DFT (r2SCAN) run on In-Ga-Zn oxide (amorphous, 2:3:1 metal atomic ratio), O atom (bonded to 3 In; to 3 In and 1 Ga without the defect; 1.65 Å from the defect) at interstitial H (charge -1; as a hydroxyl; nearest metals Ga at 2.5 Å, Ga at 2.7 Å, In at 2.8 Å, In at 3.0 Å and Ga at 3.2 Å) (remark: such values missed their lab check; a learned potential made the glass; it may ionize in a larger cell; metals trap two of the electrons, and in HSE06 such forms are almost never as stable as charge +1) finished: C_Q(¹⁷O) = 2.70 MHz, EFG tensor asymmetry = 0.54
DFT-LDA run on polar o-Hf₀.₂₅Zr₀.₇₅O₂ with 12.5% of the cations replaced by Y and 3.12% of the O sites left vacant as compensation, stress-free, one quasi-random Zr21Hf7Y4O62 cell (remark: not checked against measurements; a more distorted form of the stress-free polar phase is lower) finished: calculated E_gap (counting any defect levels) = 3.60 eV
ωB97M-V/SMD//B3LYP-D4 run on acid hydrolysis of the Si–F bond in Si(SiH₃)₃–F (a cluster model of halogen-etched silicon) by H₃O⁺ in aqueous solution, no further explicit waters, etchant at 1 mol/L, direct path with no adduct (remark: this method missed its lab check; with so few waters the separated reactants lie too high, so the etchant seems too reactive) finished: gas-phase electronic contribution to the activation free energy at 25 °C = -11.9 kJ mol⁻¹, solvation part of ΔG_act (continuum model, T = 25 °C) = 161.6 kJ mol⁻¹, contribution of the zero-point energy change to the free energy of activation at 25 °C = -1.5 kJ mol⁻¹, finite-temperature enthalpy correction to the Gibbs free energy barrier (without ZPVE) at 25 °C = -0.7 kJ mol⁻¹, entropic barrier −TΔS‡ at 25 °C = 34.8 kJ mol⁻¹
LAK on r²SCAN geometries run on amorphous In-Ga-Zn oxide (In:Ga:Zn = 4:1:1), O atom (neighbours In at 2.10 Å (which has 4 O), In at 2.12 Å (4 O), In at 2.27 Å (6 O), In at 2.36 Å (6 O); 2.73 Å from the defect) at an O vacancy (charge +1; the missing O was bonded to 4 In; nearest metals In at 1.8 Å, In at 2.1 Å, In at 2.2 Å, In at 2.6 Å and In at 3.6 Å) (remark: not checked against measurements; a learned potential made the glass; this form is never the stable one in HSE06) finished: isotropic ¹⁷O hyperfine constant a_iso = -60.0 MHz, oxygen-17 principal hyperfine parameter A of smallest magnitude = -48.1 MHz, intermediate-magnitude principal value of the ¹⁷O hyperfine tensor = -48.5 MHz, ¹⁷O hyperfine coupling Azz (largest-magnitude principal value) = -83.5 MHz